DFT results

r²SCAN run on AlIn3O6 in R-3, R3 order with 12% unlike pairs finished: E_rel (reference: R3 ordering, 50% unlike pairs) = 24.88 meV/atom
r2SCAN+rVV10 run on Ga3ScO6 in R-3 (remark: doubtful: it includes the strain energy of another functional's geometry) finished: E_rel (reference: R3 ordering, 50% unlike pairs) = -1.842 meV/atom